First-principles data

formula & symmetry & functional & result \\
\hline
MgS$_{2}$Zn & No. 33 & the study of doping limits (r2SCAN, against HSE06's band edges) & p-type doping limit above the VBM 0.12 eV; E$_{C}$ − E$_{F}$ at the n-type doping limit 0.28 eV \\
delafossite LuAgO2 & R-3m & the study of doping limits (r2SCAN, against HSE06's band edges) & p-type doping limit above the VBM 0.01 eV; E$_{C}$ − E$_{F}$ at the n-type doping limit 1.28 eV \\
IrSeSn & No. 61 & the study of doping limits (r2SCAN, against HSE06's band edges) & p-type doping limit above the VBM -0.14 eV; E$_{C}$ − E$_{F}$ at the n-type doping limit -0.27 eV; min(n-type doping limit below CBM, p-type doping limit above VBM) -0.27 eV \\
zinc blende gallium phosphide & - & the study of doping limits (r2SCAN, against HSE06's band edges) & p-type doping limit above the VBM -0.82 eV; E$_{C}$ − E$_{F}$ at the n-type doping limit -0.144 eV \\